Calculated properties

| formula | space group | system | functional | result |
|---|---|---|---|---|
| InTe | Fm-3m | -1.2% uniaxial strain along [111] | PET-OMAD-S (machine-learned potential) | E_strain 0.468 meV per atom; uniaxial stress (tension positive) -0.429 GPa |
| Pb3HgS4 | P4/mmm | - | revTPSS | atomic volume 25 A^3/atom |